We ran PBE+D3(BJ) on VOBr (space group Pmmn) and found that its DOS near EF (about ±0.2 eV) is 0.772 states/eV per atom, its spin polarization ratio near the Fermi energy is 100 % and its maximum local spin moment is 1.496 Bohr magnetons.